DFT results

adsorbate-free W(100), one impact of a neutral 8 eV He atom, incident along the normal, on a line that passes 0.53 Å from W at the top and 1.73 Å from W 1.5 Å below the top, slab at 0 K / r2SCAN molecular dynamics (remark: not checked against measurements; one trajectory, not a mean) / number of target bonds broken and not re-formed: 0.00